DFT results

As measured, SiO2 (amorphous) has an electron mass of 0.5 m_e (film, tunnelling effective mass, thermally grown thin oxide, Fowler-Nordheim tunnelling). Calculations on beta-quartz SiO2 (+2% biaxial strain in the (11-20) plane) with DFT (LDA) yield an average electron effective mass of 0.53 m_e.
Calculations on PbGe3S4 [Cm] with DFT-PBE yield an average electron effective mass of 0.22 m_e.
Calculations on Sc3LaO6 [R3] with RPBE (remark: doubtful) yield an average electron effective mass of 3.62 m_e.
Calculations on TiSiO4 [P2] (+1.5% shear strain between [100] and [001]) with DFT-r2SCAN (remark: doubtful) yield an average electron effective mass of 5.67 m_e.
Calculations on ordered AlTe0.5Se0.5 [P6_3mc] with vdW-DF-C09 yield an average electron effective mass of 0.42 m_e.
Calculations on ordered Mg0.5Zn0.5Se [R3m] with LDA (VWN) yield an average electron effective mass of 0.12 m_e.
With rSCAN, we obtain for BaSrHf2O6 [Fm-3m] an average electron effective mass of 0.48 m_e.
Calculations on InGa2AlSb4 [Pmm2] with DFT-r2SCAN yield an average electron effective mass of 0.04 m_e.
With GFN1-xTB (tight binding), we obtain for ordered Ge0.1Si0.9 [I-4m2] (remark: doubtful) an average electron effective mass of 0.35 m_e.
Calculations on Cs2Pb2Cl3I3 [Pmm2] (at 1.5 GPa) with DFT-PBEsol yield an average electron effective mass of 0.23 m_e.
With DFT-PBEsol, we obtain for InAlS3 [C2/m] an average electron effective mass of 0.15 m_e.
With DFT-PBE, we obtain for ordered Cs0.5Rb0.5H [R-3m] (remark: doubtful) an average electron effective mass of 0.49 m_e.
With GLLB-SC, we obtain for TiSi2C3 [P3m1] (-3% biaxial strain in the (0001) plane) an average electron effective mass of 0.67 m_e.
With DFT-PBEsol, we obtain for Y2Al3B3N8 [Pm] an average electron effective mass of 1.09 m_e.
With PBE+D3(BJ), we obtain for CsSbF6 [R-3] an average electron effective mass of 0.83 m_e.
With DFT-PBE, we obtain for Cs2Pb2Cl3Br3 [P-4m2] an average electron effective mass of 0.25 m_e.